Calculated properties

Calculations on SiC (silicon carbide) (space group P6₃mc) (B4 structure, tensile axis ∥ [0001], uniaxial stress state) with r²SCAN yield a lowest normal-mode frequency of a small supercell at tensile strain ε = 12.5% (centre-of-mass translations omitted, negative for an unstable mode) of 5.58 THz. With r²SCAN, we obtain for ZrN (zirconium nitride) (space group Fm3̄m) (stretched along [100] with all other stress components relaxed to a constant 4 GPa hydrostatic pressure, stress and strain in excess of their hydrostatic values) a lowest normal-mode frequency of a small supercell at tensile strain ε = 7.5% (centre-of-mass translations omitted, negative for an unstable mode) of 2.35 THz. Calculations on Mo₂C (dimolybdenum carbide) (space group Pbcn) (ζ-Fe₂N prototype, lattice axes ordered a < c < b, tensile loading along [010], transverse and shear stresses relaxed) with r²SCAN yield a lowest normal-mode frequency of a small supercell at tensile strain ε = 10% (centre-of-mass translations omitted, negative for an unstable mode) of 1.72 THz. With r²SCAN, we obtain for Mo5Si3 (space group I4/mcm) (W5Si3-type structure, in tension along [001], other stresses relaxed) (remark: past the first instability in r2SCAN) a lowest normal-mode frequency of a small supercell at tensile strain ε = 10% (centre-of-mass translations omitted, negative for an unstable mode) of -0.50 THz, a lowest normal-mode frequency of a small supercell at tensile strain ε = 12.5% (centre-of-mass translations omitted, negative for an unstable mode) of -2.27 THz, a lowest normal-mode frequency of a small supercell at tensile strain ε = 15% (centre-of-mass translations omitted, negative for an unstable mode) of -2.96 THz, a lowest normal-mode frequency of a small supercell at tensile strain ε = 17.5% (centre-of-mass translations omitted, negative for an unstable mode) of -3.35 THz and a lowest normal-mode frequency of a small supercell at tensile strain ε = 27.5% (centre-of-mass translations omitted, negative for an unstable mode) of -3.93 THz. Calculations on TaAl₃ (tantalum trialuminide) (space group I4/mmm) (D0₂₂, shear on (001) along [010] at 4 GPa confining pressure, other stresses relaxed, stress and strain zeroed at the hydrostatic state) with r²SCAN yield a lowest vibrational frequency of a small supercell strained 14% in shear (rigid translations removed, imaginary shown as negative) of 2.83 THz and a lowest vibrational frequency of a small supercell strained 21% in shear (rigid translations removed, imaginary shown as negative) of 0.92 THz. Calculations on Ag₃Sn (space group Pmmn) (D0a, b < c < a, (010)[100] shear, other stress components relaxed) with r²SCAN yield a lowest vibrational frequency of a small supercell strained 10.5% in shear (rigid translations removed, imaginary shown as negative) of 1.43 THz. Calculations on AlAs (aluminum arsenide) (space group F4̄3m) (uniaxial strain ⊥ (110), zero transverse strain) with r²SCAN yield a lowest normal-mode frequency of a small supercell at tensile strain ε = 21% (centre-of-mass translations omitted, negative for an unstable mode) of 2.63 THz. With r²SCAN, we obtain for IrSi (iridium monosilicide) (space group Pnma) (MnP structure with b < a < c, under uniaxial tensile stress in the [010] direction) (remark: past the first instability in r2SCAN) a lowest normal-mode frequency of a small supercell at tensile strain ε = 17.5% (centre-of-mass translations omitted, negative for an unstable mode) of -0.78 THz, a lowest normal-mode frequency of a small supercell at tensile strain ε = 20% (centre-of-mass translations omitted, negative for an unstable mode) of -1.37 THz, a lowest normal-mode frequency of a small supercell at tensile strain ε = 22.5% (centre-of-mass translations omitted, negative for an unstable mode) of -1.76 THz and a lowest normal-mode frequency of a small supercell at tensile strain ε = 25% (centre-of-mass translations omitted, negative for an unstable mode) of -2.02 THz.